## ordered Al0.5Ga0.5NbO4 [Cm]
PBEsol results
remark: doubtful
hole mass (harmonic mean over directions): 2.685 m_e

## B2 CuZr
LDA results
volume: 16 Å³/atom

## Hf3Rh4Ni [P4/mmm]
r2SCAN results
calculated band gap: 0.0 eV

## FeCo4Cu3 [Pmmm], under biaxial strain of +3% in the (100) plane
PBEsol results
density of states within about 0.2 eV of the Fermi level: 0.988 states/eV per atom
spin polarisation near the Fermi level: -66.34 %
largest spin moment on one atom: 2.609 μB
energy relative to the unstrained cell: 9.142 meV/atom
mean in-plane stress, positive in tension: 3.678 GPa

## Hf2ZrS5Se [P3m1]
LDA results
energy of formation: -1.7 eV/atom

## ordered In0.5Al0.5S [R-3m]
HSE06 results
remark: doubtful: it includes the strain energy of another functional's geometry
energy of formation: -0.8 eV/atom

## Ir7Ge [Fm-3m]
WC results
density of states within about 0.2 eV of the Fermi level: 0.789 states/eV per atom

## ordered Zr0.5Ti0.5Se2 [P2/m]
rVV10 results
density of states within about 0.2 eV of the Fermi level: 0.211 states/eV per atom

## Cs2Au2HfSe4 [C222]
r2SCAN results
transverse speed of sound in a polycrystal: 1.484 km/s
elastic Debye temperature: 156.3 K

## magnesia (MgO) [R3m]
r2SCAN results
remark: doubtful: two programs disagree under PBEsol
lattice constant c: 23.20 Å

## ordered Cd0.5Hg0.5Se0.5Te0.5 [Pmm2]
LDA results
remark: doubtful: it includes the strain energy of another functional's geometry
energy of formation: -0.3 eV/atom

## ordered Sn0.5Ge0.125Si0.375 [Cm], under biaxial strain of +1.6% in the (001) plane
r2SCAN results
density of states within about 0.2 eV of the Fermi level: 0.037 states/eV per atom
energy relative to the unstrained cell: 4.743 meV/atom
mean in-plane stress, positive in tension: 1.757 GPa

## ordered Sn0.25Ge0.5Si0.25Se2 [P-4], under biaxial strain of +0.5% in the (100) plane
HSE06 results
volume: 29 Å³/atom

## V4GaC2As [P-6m2]
PBEsol+DMFT results
calculated band gap: 0.0 eV

## CScMo [P3m1]
r2SCAN results
density: 5.753 g/cm³
mean distance to the nearest neighbour: 2.174 Å
lattice constant a: 3.163 Å
lattice constant c: 15.29 Å
mean distance from the Sc site to its 3 nearest neighbours: 2.237 Å

## orthorhombic silicon(IV) sulfide, under biaxial strain of -4.5% in the (010) plane
RS-DDH results
remark: doubtful: the result may owe much to the strain of another method's geometry
median energy of the optical transitions: 9.601 eV